LAK on r²SCAN geometries gives a Zn atom (bonded to 3 O; to 4 O without the defect; 2.41 Å from the defect) at an O vacancy (charge 0; the missing O was bonded to 1 In, 1 Ga and 1 Zn; nearest metals In at 1.7 Å, Ga at 1.7 Å, Zn at 2.4 Å, Ga at 3.0 Å and Zn at 3.7 Å) in amorphous InGaZnO4 of low density (4.75 g/cm³) (remark: such values missed their lab check; a learned potential made the glass) a ⁶⁷Zn quadrupole coupling constant (C_Q) of 49.1 MHz.